Simulation summary

| Crystal | Space group | System | Method | Remark | Result |
|---|---|---|---|---|---|
| wurtzite GaN | P63mc | Pt on Ga's site, charge +1, spin 1, about Cs symmetry, nucleus: Ga with 4 N at 1.94 to 1.95 Å, 3.28 Å from the atom with the most spin, mean of 2 alike | HSE06 | the ground state is unsure | quadrupole coupling eQVzz/h of ⁶⁹Ga 6.00 MHz; field-gradient asymmetry η 0.87; net spin on the atom (in its Voronoi cell) 0.006 electrons; net s spin on the atom (in its PAW sphere) -0.001 electrons; net p spin on the atom (in its PAW sphere) -0.001 electrons; net d spin on the atom (in its PAW sphere) 0.007 electrons |
| β-Ga2O3 | C2/m | F on O's site next to Li on Ga's site, charge 0, spin 1/2, on the Ga site with 4 O at a mean 1.84 Å and the O site with 3 Ga at a mean 1.91 Å, about C1 symmetry, nucleus: Ga with 4 O at 1.82 to 1.86 Å, 3.31 Å from the atom with the most spin | r2SCAN on HSE06 geometries | - | quadrupole coupling eQVzz/h of ⁶⁹Ga 16.3 MHz; net spin on the atom (in its Voronoi cell) -0.002 electrons |